DFT results

With r2SCAN meta-GGA, we obtain for MgAs2 in I4_122 (at 600 K) a phonon thermal conductivity in the a direction inside one 100 nm grain of 1.9 W m⁻¹ K⁻¹, an intragrain lattice thermal conductivity along b for a grain size of 100 nm of 1.9 W m⁻¹ K⁻¹ and a lattice thermal conductivity along the c axis within a single 100 nm grain of 3.2 W m⁻¹ K⁻¹. With r2SCAN+SOC, we obtain for p-type transport in MgHg3Te4 in I-42m (remark: The undoped crystal's own electrons and holes change the coefficient by 10 μV/K or more up to 10¹⁸ per cm³ at 300 K, up to 10¹⁹ at 600 K and up to 10¹⁹ at 900 K, and the second set's often at heavier doping and lower temperature too. Those values, of which some even have their sign reversed, hang on the gap, and on giving electrons and holes the same relaxation time. r2SCAN usually makes a gap too narrow. HSE06 gives these bands a gap of 0.54 eV) a thermoelectric power at 900 K and a carrier density of 1e+18 cm⁻³ of -86 uV/K, a thermoelectric power at 900 K and a carrier density of 1e+19 cm⁻³ of 140 uV/K, a thermoelectric power at 900 K and a carrier density of 1e+20 cm⁻³ of 224 uV/K and a thermoelectric power at 900 K and a carrier density of 1e+21 cm⁻³ of 90 uV/K. With r2SCAN and r2SCAN+rVV10, we obtain for Zn3Te2Se in Cc a static relative permittivity of 10.1. Calculations on C6H12MgO14P2 in P-1 with r2SCAN and r2SCAN+rVV10 yield a maximum polar LO phonon wavenumber of 3667 1/cm. Calculations on Ca2RuH6 in Fm-3m with r2SCAN meta-GGA yield a cell volume per atom of 10.3 A^3/atom. Calculations on electrons in AgHgAsS3 in Cc with r2SCAN+SOC yield a thermoelectric power at 900 K and a carrier density of 1e+18 cm⁻³ of -586 uV/K, a thermoelectric power at 900 K and a carrier density of 1e+19 cm⁻³ of -389 uV/K, a thermoelectric power at 900 K and a carrier density of 1e+20 cm⁻³ of -201 uV/K and a thermoelectric power at 900 K and a carrier density of 1e+21 cm⁻³ of -81 uV/K. With r2SCAN meta-GGA, we obtain for La2O2Se in P-3m1 (at 300 K) a median phonon mean free path for heat conduction of 42 nm, a median velocity of the phonons responsible for heat conduction of 2.5 km s⁻¹ and a thermal-conductivity-weighted median phonon lifetime of 17 ps. With r2SCAN+U, we obtain for MnInCr2O6 in P1 (at 300 K) an a-axis lattice thermal conductivity of 11 W m⁻¹ K⁻¹, a b-direction phonon thermal conductivity k_ph of 10 W m⁻¹ K⁻¹ and a lattice thermal conductivity along the c axis of 12 W m⁻¹ K⁻¹. With r2SCAN meta-GGA, we obtain for Mg2SnGeN4 in Pmn2_1 a pressure coefficient of the highest-frequency mode of 5.6 cm-1/GPa, a −∂ln ν/∂ln V for the topmost phonon mode of 1.13, a minimum mode Grüneisen parameter γ_min (ω ≥ 50 cm-1) of -0.7 and a K_0 of 148 GPa. Calculations on molybdenum trioxide-II with r2SCAN+rVV10 yield a pressure coefficient of the highest-frequency mode of -0.5 cm-1/GPa, a −∂ln ν/∂ln V for the topmost phonon mode of -0.02, a minimum mode Grüneisen parameter γ_min (ω ≥ 50 cm-1) of -0.65 and a K_0 of 41 GPa. With r2SCAN meta-GGA, we obtain for Mg2OS in Pmmn a Fröhlich binding energy for holes of 202 meV and a Fröhlich polaron binding energy E_p (electron) of 114 meV. Calculations on O3-lithium cobalt oxide (at 600 K) with r2SCAN+U yield a third-order anharmonic force in classically sampled thermal configurations as a percent of the harmonic force of 20, a percent 4-phonon contribution to τ⁻¹ of heat-carrying phonons of 25 and a wave-like tunneling share of κ_L in percent of 3.